Within PBEsol, Pt2Pd8Bi [C2/m] is found to have a Debye temperature from elastic wave velocities of 248.9 K.